Calculated properties

HgBeGeTe₄ in I4̄ was studied in v2-sregTM, where its harmonic average of the effective mass of holes over crystal directions equals 0.185 m₀.
Within PET-OMat-S (machine-learned potential), Sn₂CuCo in P3̄m1 is found to have a mean atomic volume of 18.1 A^3/atom.
Ti₂SiGe₃ in P3m1 (on the lattice of Sn2SiGe3) was studied in HSE, where its calculated VBM–CBM gap equals 0.89 eV.
Within r²SCAN, BiGaMg in F4̄3m is found to have an E_form of -0.03 eV atom⁻¹.